Computed values

EAM (force field) predicts that the (0 1 0) face of TaW (Cmmm, No. 65) (9.3-Å-thick slab) has a surface energy of 2.3 J/m².

Measurements on SiO2 (amorphous) find a mean surface energy of 0.259 J/m² (296 K, heat of solution). MACE-MPA-0 (machine-learned potential) predicts that the (110) surface of stishovite (SiO2) (P42/mnm) (6.0 Å film) has a surface energy of 0.8 J/m².

PBEsol gives the (100) surface of LaNi2Ge2 (I4/mmm) (6.2 Å film) a surface energy of 1.5 J/m².

EAM (force field) gives the (10$\bar{1}$0) face of MgAg (R$\bar{3}$m, No. 166) (5.2-Å-thick slab) a surface energy of 0.7 J/m².

PBEsol predicts that the (0 0 1) face of rock-salt ScN (9.0-Å-thick slab) (remark: doubtful: it includes the strain energy of another functional's geometry) has a surface energy of 1.4 J/m².

MEAM (force field) predicts that the (0001) face of Fe$_{2}$Ni (P$\bar{3}$m1, No. 164) (7.2-Å-thick slab) has a surface energy of 2.3 J/m².

PBE predicts that the (0 0 1) face of Ni$_{3}$Al$_{4}$ (C2/m, No. 12) (13.7-Å-thick slab) has a surface energy of 1.4 J/m².

r2SCAN predicts that the (001) surface of ε-FeSi (P213) (4.4 Å film) has a surface energy of 2.0 J/m².

WC gives the (10$\bar{1}$0) face of C14 SrMg$_{2}$ (11.1-Å-thick slab) (remark: doubtful: it includes the strain energy of another functional's geometry) a surface energy of 0.6 J/m².

LDA predicts that the (11$\bar{2}$0) face of GaAlNAs (P3m1, No. 156) (10.6-Å-thick slab) (remark: doubtful: it includes the strain energy of another functional's geometry) has a surface energy of 0.0 J/m².

PET-MAD-S 1.6 (machine-learned potential) predicts that the (11-20) surface of InGaNAs (R3m) (7.6 Å film) has a surface energy of 0.7 J/m².

LDA gives the (11$\bar{2}$0) face of ordered Mg$_{0.5}$Zn$_{0.5}$O (P3m1, No. 156) (8.2-Å-thick slab) (remark: doubtful: it includes the strain energy of another functional's geometry) a surface energy of 1.5 J/m².